## rhombohedral RuNi (R-3m), under biaxial strain of +1.6% in the (0001) plane
LDA results
average volume per atom: 12.0 Å3/atom

## tetragonal HfO2 (P42/nmc)
GW (G0W0@LDA) results
calculated electronic band gap: 6.47 eV
measured: HfO2 (phase not stated): band gap = 5.68 eV (approximate value)